Computed values

compound & space group & case & functional & result \\
\hline
trigonal dibismuth triselenide & P$\bar{3}$m1 & - & PBEsol+D3(BJ) & elastic tensor component C$_{33}$ 76.50 GPa; elastic tensor component C$_{44}$ 19.35 GPa; Poisson's ratio ν$_{H}$ in the Hill approximation 0.326 \\
trigonal Al3 Ni1 Rh1 & P3m1 & - & DFT-HSE06 & elastic tensor component C$_{33}$ 291.1 GPa; elastic tensor component C$_{44}$ 81.86 GPa; Poisson's ratio ν$_{H}$ in the Hill approximation 0.284; polycrystalline longitudinal elastic wave velocity v$_{l}$ 6.690 km/s; speed of sound (shear waves, polycrystal) 3.675 km/s; elastic Debye temperature θ$_{D}$ 501.0 K \\
Nb5WMo4 & P4/mmm & - & DFT-PBEsol & elastic tensor component C$_{33}$ 403.7 GPa; elastic tensor component C$_{44}$ 65.71 GPa; Poisson's ratio ν$_{H}$ in the Hill approximation 0.336; polycrystalline longitudinal elastic wave velocity v$_{l}$ 5.785 km/s; speed of sound (shear waves, polycrystal) 2.872 km/s; elastic Debye temperature θ$_{D}$ 378.2 K \\
tetragonal B1 C1 Cr4 & P4/mbm & - & DFT-r2SCAN & elastic tensor component C$_{33}$ 510.8 GPa; elastic tensor component C$_{44}$ 177.7 GPa; Poisson's ratio ν$_{H}$ in the Hill approximation 0.270; polycrystalline longitudinal elastic wave velocity v$_{l}$ 8.911 km/s; speed of sound (shear waves, polycrystal) 5.003 km/s; elastic Debye temperature θ$_{D}$ 796.3 K \\
trigonal P2 Rb1 Tl1 Zn2 & P$\bar{3}$m1 & - & DFT-r2SCAN & elastic tensor component C$_{33}$ 57.35 GPa; elastic tensor component C$_{44}$ 18.88 GPa; Poisson's ratio ν$_{H}$ in the Hill approximation 0.236; polycrystalline longitudinal elastic wave velocity v$_{l}$ 3.905 km/s; speed of sound (shear waves, polycrystal) 2.294 km/s; elastic Debye temperature θ$_{D}$ 259.6 K \\
SrAg2SeTe & P3m1 & - & rev-vdW-DF2 & elastic tensor component C$_{33}$ 69.26 GPa; elastic tensor component C$_{44}$ 4.10 GPa; Poisson's ratio ν$_{H}$ in the Hill approximation 0.399; polycrystalline longitudinal elastic wave velocity v$_{l}$ 3.095 km/s; speed of sound (shear waves, polycrystal) 1.267 km/s; elastic Debye temperature θ$_{D}$ 141.6 K \\
trigonal Br1 Rh1 Se1 & P3m1 & constrained to the RhTeBr lattice & r2SCAN+rVV10 & elastic tensor component C$_{33}$ 3.95 GPa; elastic tensor component C$_{44}$ 5.09 GPa; Poisson's ratio ν$_{H}$ in the Hill approximation 0.137 \\
rhombohedral B6 La1 Ni12 & R$\bar{3}$m & - & DFT-r2SCAN & elastic tensor component C$_{33}$ 333.5 GPa; elastic tensor component C$_{44}$ 109.3 GPa; Poisson's ratio ν$_{H}$ in the Hill approximation 0.280; polycrystalline longitudinal elastic wave velocity v$_{l}$ 6.592 km/s; speed of sound (shear waves, polycrystal) 3.645 km/s; elastic Debye temperature θ$_{D}$ 559.1 K \\